formula & space group & functional & remark & result \\
\hline
TaV$_{5}$S$_{2}$ & Immm, no. 71 & r2SCAN & - & elastic modulus c$_{13}$ 63.2 GPa \\
Ca$_{3}$Cu$_{2}$Ga$_{9}$ & Immm, no. 71 & r2SCAN & - & elastic modulus c$_{22}$ 114 GPa; elastic modulus c$_{23}$ 33.1 GPa \\
La$_{2}$MgNi$_{4}$Ga$_{3}$ & P$\bar{4}$m2, no. 115 & r2SCAN & - & elastic modulus c$_{44}$ 10.7 GPa \\
La$_{2}$B$_{3}$C$_{2}$ & P2/m, no. 10 & r2SCAN & - & elastic modulus c$_{15}$ -1.0 GPa \\
BaPt$_{2}$Sn$_{2}$ & P2$_{1}$/m, no. 11 & r2SCAN & - & elastic modulus c$_{12}$ 55.1 GPa; elastic modulus c$_{22}$ 145 GPa \\
La$_{2}$NiRhSn$_{4}$ & Amm2, no. 38 & r2SCAN & - & elastic modulus c$_{44}$ 19.4 GPa \\
Sc4Au3Ge & R-3m & r2SCAN & - & elastic modulus c$_{44}$ 13.3 GPa; elastic modulus c$_{14}$ -1.8 GPa \\
Sr$_{2}$Ir$_{3}$PdSn$_{4}$ & P$\bar{4}$m2, no. 115 & r2SCAN & - & elastic modulus c$_{44}$ 15.0 GPa \\
BaCa$_{2}$IrO$_{5}$ & Immm, no. 71 & r2SCAN & - & elastic modulus c$_{44}$ 73.4 GPa; elastic modulus c$_{55}$ 71.8 GPa; elastic modulus c$_{66}$ 39.5 GPa \\
LaCuBi$_{2}$ & P4/nmm, no. 129 & r2SCAN+rVV10 & - & elastic modulus c$_{44}$ 13.8 GPa \\
ordered SrIn$_{0.5}$Ga$_{3.5}$ & P$\bar{4}$m2, no. 115 & r2SCAN & - & elastic modulus c$_{44}$ 23.8 GPa \\
CrMnCo$_{2}$ & P4/mmm, no. 123 & r2SCAN & - & elastic modulus c$_{11}$ 190 GPa; elastic modulus c$_{12}$ 167 GPa; elastic modulus c$_{13}$ 95.6 GPa; elastic modulus c$_{33}$ 189 GPa; elastic modulus c$_{44}$ 132 GPa; elastic modulus c$_{66}$ 125 GPa \\
Sr$_{2}$Ag$_{4}$In$_{3}$Al & P$\bar{4}$m2, no. 115 & r2SCAN & - & elastic modulus c$_{44}$ 4.1 GPa \\
CaY$_{2}$RhO$_{6}$ & P2$_{1}$/c, no. 14 & r2SCAN & - & elastic modulus c$_{46}$ -4.8 GPa \\
LaCoGa & C2/m, no. 12 & r2SCAN & - & elastic modulus c$_{25}$ 1.5 GPa \\
Sr$_{2}$Cu$_{3}$AgSn$_{4}$ & P$\bar{4}$m2, no. 115 & r2SCAN & - & elastic modulus c$_{44}$ 16.8 GPa \\
Ba2SrIn3 & Cmmm & r2SCAN & - & elastic modulus c$_{66}$ 7.6 GPa \\
La$_{2}$Zn$_{4}$Ga$_{3}$Sn & P$\bar{4}$m2, no. 115 & r2SCAN & - & elastic modulus c$_{44}$ 31.8 GPa \\
VFe$_{6}$Si & P4/mmm, no. 123 & r2SCAN & - & elastic modulus c$_{13}$ 128 GPa \\
La$_{2}$MgIr$_{4}$Sn$_{3}$ & P$\bar{4}$m2, no. 115 & r2SCAN & - & elastic modulus c$_{44}$ 20.0 GPa \\
Ca2CuAu3Al4 & P-4m2 & r2SCAN & - & elastic modulus c$_{44}$ 13.1 GPa \\
La2CuZnO6 & R-3 & r2SCAN & - & elastic modulus c$_{13}$ 116 GPa; elastic modulus c$_{14}$ -1.3 GPa \\
Bi14WO24 & I4/m & r2SCAN & - & elastic modulus c$_{66}$ 44.7 GPa \\
La3Au2As4 & C2/m & r2SCAN+rVV10 & - & elastic modulus c$_{44}$ 34.6 GPa \\
La$_{2}$Fe$_{2}$O$_{7}$ & Fd$\bar{3}$m, no. 227 & r2SCAN+U & - & elastic modulus c$_{44}$ 33.6 GPa \\
Ta$_{2}$Se$_{3}$ & C2/m, no. 12 & r2SCAN+rVV10 & - & elastic modulus c$_{15}$ 1.2 GPa; elastic modulus c$_{25}$ 0.9 GPa; elastic modulus c$_{35}$ -0.4 GPa \\
BaMo(PO4)2 & P-3 & r2SCAN+U & - & elastic modulus c$_{15}$ -0.7 GPa \\
Fe$_{5}$Zn$_{4}$ & I4/mmm, no. 139 & r2SCAN & elastically unstable & elastic modulus c$_{66}$ -12.4 GPa \\
Hg2InBi5 & Cm & r2SCAN+rVV10 & - & elastic modulus c$_{46}$ -0.5 GPa \\
Ba4CaNb3O12 & Im-3m & r2SCAN & - & elastic modulus c$_{12}$ 91.3 GPa \\
CaNiN & P4$_{2}$/mmc, no. 131 & r2SCAN & - & elastic modulus c$_{11}$ 305 GPa; elastic modulus c$_{12}$ 48.8 GPa; elastic modulus c$_{13}$ 54.0 GPa; elastic modulus c$_{33}$ 154 GPa; elastic modulus c$_{44}$ 44.5 GPa; elastic modulus c$_{66}$ 34.7 GPa \\
V$_{2}$RuIr & P2$_{1}$/m, no. 11 & r2SCAN & - & elastic modulus c$_{25}$ -15.6 GPa; elastic modulus c$_{35}$ 10.5 GPa \\